Simulation summary

According to rVV10, C27H20OSe2 (P-1) (remark: doubtful) has a hole mass (harmonic mean over directions) of 4.533 m_e.
According to HISS, C2As2F12N2Te4 (P2_1/c) (at 4 GPa) (remark: doubtful) has a hole mass (harmonic mean over directions) of 2.105 m_e.
According to r²SCAN, PbZrSr2O6 (C2/m) (remark: doubtful) has a hole mass (harmonic mean over directions) of 1.303 m_e.
According to N12, C4H3N3 (Pc) (uniaxial strain ε = +3% along [001]) (remark: doubtful) has a hole mass (harmonic mean over directions) of 6.749 m_e.